Simulation summary

cesium hexabromotungstate(V) (CsWBr6) (R-3m), +4.5% (0001) biaxial strain / DFT-r2SCAN / lattice parameter along the a axis 10.70 Å / unit cell dimension c 9.110 Å / ρ_calc 4.387 g/cc / average distance from each atom to its closest neighbor 2.650 Å / shortest W–neighbor distance in the first coordination shell 2.496 Å / maximum first-shell bond length around tungsten 2.496 Å
Ga6P3As2Sb (Pmm2) / DFT-r2SCAN / lattice parameter along the a axis 3.985 Å / b lattice parameter 3.985 Å / unit cell dimension c 16.91 Å / ρ_calc 4.842 g/cc / average distance from each atom to its closest neighbor 2.422 Å
Cd2HgSe3 (Imm2) / DFT-r2SCAN / lattice parameter along the a axis 4.354 Å / b lattice parameter 13.04 Å / unit cell dimension c 6.144 Å / ρ_calc 6.304 g/cc / average distance from each atom to its closest neighbor 2.659 Å
Cu4TaTi (Immm) / DFT-r2SCAN / lattice parameter along the a axis 4.234 Å / b lattice parameter 5.099 Å / unit cell dimension c 7.332 Å / ρ_calc 10.13 g/cc / average distance from each atom to its closest neighbor 2.479 Å / mean Ta–neighbor distance (14 nearest neighbors) 2.727 Å
Y2ScInN4 (P4/mmm) / DFT-r2SCAN / lattice parameter along the a axis 4.768 Å / unit cell dimension c 4.745 Å / ρ_calc 6.059 g/cc / average distance from each atom to its closest neighbor 2.373 Å / shortest Y–neighbor distance in the first coordination shell 2.373 Å / maximum first-shell bond length around yttrium 2.384 Å
ZnHg3Te4 (Amm2), at a pressure of 2 GPa / DFT-r2SCAN / lattice parameter along the a axis 4.499 Å / b lattice parameter 9.014 Å / unit cell dimension c 12.72 Å / ρ_calc 7.581 g/cc / average distance from each atom to its closest neighbor 2.713 Å / shortest Hg–neighbor distance in the first coordination shell 2.777 Å
Bi4Sb2S3 (P-3m1), +1.5% biaxial strain in the (0001) plane / HSE06+D3 / lattice parameter along the a axis 4.271 Å / unit cell dimension c 16.47 Å / ρ_calc 7.500 g/cc / average distance from each atom to its closest neighbor 2.897 Å / shortest S–neighbor distance in the first coordination shell 2.752 Å / maximum first-shell bond length around sulfur 3.018 Å
lithium hydrogen selenide (LiHSe) (Cc) / DFT-HSE06 / lattice parameter along the a axis 5.869 Å / b lattice parameter 5.870 Å / unit cell dimension c 6.393 Å / ρ_calc 2.625 g/cc / average distance from each atom to its closest neighbor 1.848 Å / conventional-cell β 93.26 °
Al3In3NP5 (P3m1) / DFT-r2SCAN / lattice parameter along the a axis 3.916 Å / unit cell dimension c 19.26 Å / ρ_calc 3.858 g/cc / average distance from each atom to its closest neighbor 2.340 Å / shortest P–neighbor distance in the first coordination shell 2.351 Å / maximum first-shell bond length around phosphorus 2.567 Å
SnPbSeTe (C2/m) / DFT-r2SCAN / lattice parameter along the a axis 14.78 Å / b lattice parameter 4.435 Å / unit cell dimension c 7.644 Å / ρ_calc 7.163 g/cc / average distance from each atom to its closest neighbor 3.087 Å / conventional-cell β 99.70 °
HZO (HfZrO4) (P-4m2) / DFT-r2SCAN / lattice parameter along the a axis 3.582 Å / unit cell dimension c 5.200 Å / ρ_calc 8.306 g/cc / average distance from each atom to its closest neighbor 2.064 Å / closest interatomic contact involving zirconium 2.070 Å
TaZrCo4Si4 (Cmmm), -1.6% (001) biaxial strain / DFT-r2SCAN / lattice parameter along the a axis 5.085 Å / b lattice parameter 9.465 Å / unit cell dimension c 5.218 Å / ρ_calc 8.203 g/cc / average distance from each atom to its closest neighbor 2.311 Å / shortest Ta–neighbor distance in the first coordination shell 2.785 Å
SnTe (R-3m), -0.75% biaxial strain in the (0001) plane / r2SCAN+rVV10 / lattice parameter along the a axis 4.265 Å / unit cell dimension c 25.39 Å / ρ_calc 6.134 g/cc / average distance from each atom to its closest neighbor 2.926 Å / shortest Sn–neighbor distance in the first coordination shell 2.926 Å / maximum first-shell bond length around tin 2.926 Å; vs measured: unstrained SnTe (cubic, Fm-3m): density = 6.45 g/cm³
AlIr2ZrY (I-4m2) / DFT-r2SCAN / lattice parameter along the a axis 4.130 Å / unit cell dimension c 11.66 Å / ρ_calc 9.881 g/cc / average distance from each atom to its closest neighbor 2.721 Å / shortest Al–neighbor distance in the first coordination shell 2.627 Å / maximum first-shell bond length around aluminum 2.920 Å
TaCu3S3Te (R3m) / DFT-r2SCAN / lattice parameter along the a axis 8.072 Å / unit cell dimension c 9.371 Å / ρ_calc 5.609 g/cc / average distance from each atom to its closest neighbor 2.355 Å
Si3C (P3m1), at 15 GPa / DFT-r2SCAN (remark: doubtful) / lattice parameter along the a axis 3.203 Å / unit cell dimension c 5.861 Å / ΔV/V_0 -11.53 %